a 6-atom Re cluster on hydroxylated α-Al2O3(0001), with 15.3 bridging OH per nm², lowest heaped or upright form by r²SCAN+rVV10 → shortest Re-Re distance within the cluster 2.39 Å, shortest distance to a surface O atom 2.23 Å, net Bader charge on the cluster 0.09 e, net Hirshfeld spin moment on the cluster 1.7 μB, adhesion energy against the free cluster frozen in this shape (positive if bound) 3.58 eV